## B2Al4As5P [P3m1]
optB88-vdW results
remark: doubtful: it includes the strain energy of another functional's geometry
E_form: -0.26 eV per atom

## Y3SiN [Pm-3m]
DFT (PBEsol) results
remark: doubtful
E_form: -1.06 eV per atom

## Cd2Zn3S2Te3 [R3m]
DFT (PBEsol) results
E_form: -0.45 eV per atom

## K4CuBr5 [R3m]
DFT (PBEsol) results
E_form: -1.37 eV per atom

## IrCo2Cu2Al5 [C2/m]
DFT (PBEsol) results
E_form: -0.43 eV per atom

## SrNbSe3 [Pm-3m]
hybrid DFT (HSE06) results
E_form: -1.17 eV per atom

## KNaNb2S6 [Cm]
DFT (PBEsol) results
E_form: -1.00 eV per atom

## Co3Cu4 [R3m]
DFT (r2SCAN) results
E_form: 0.07 eV per atom

## NpCo2 [Fd-3m]
PET-OMat-S (machine-learned potential) results
E_form: -0.07 eV per atom

## Au3Ag4Co2In3 [P3m1]
hybrid DFT (HSE06) results
E_form: 0.05 eV per atom

## Ta2Co3Al [P4/mmm]
DFT (LDA) results
remark: doubtful: it includes the strain energy of another functional's geometry
E_form: -0.35 eV per atom

## Sc6Zn5Si [Cmmm]
DFT (PBEsol) results
E_form: -0.45 eV per atom